At the scalar-relativistic MP2 level, a neutral Y atom interacting with a neutral Tc atom in vacuum (lowest-energy spin-unrestricted solution found) (remark: less sure, as one determinant describes the pair poorly; unlike r2SCAN's) shows a net number of unpaired spins (1.8 Å apart) of 0.00 and a net number of unpaired spins (2 Å apart) of 0.00.
At the scalar-relativistic r2SCAN level, a neutral Mo atom interacting with a neutral Pb atom in vacuum (lowest-energy spin-unrestricted solution found) shows a net number of unpaired spins (1.6 Å apart) of 4 and a net number of unpaired spins (1.8 Å apart) of 4.
According to scalar-relativistic Hartree-Fock, a neutral Ag atom interacting with a neutral Au atom in vacuum (lowest-energy spin-unrestricted solution found) (remark: unlike r2SCAN's) has a net number of unpaired spins (1.2 Å apart) of 4 and a net number of unpaired spins (1.3 Å apart) of 2.
At the scalar-relativistic CCSD(T) level, a neutral Co atom interacting with a second neutral Co atom in vacuum (lowest-energy spin-unrestricted solution found) (remark: unlike r2SCAN's) shows a net number of unpaired spins (0.5 Å apart) of 4 and a net number of unpaired spins (1.4 Å apart) of 2.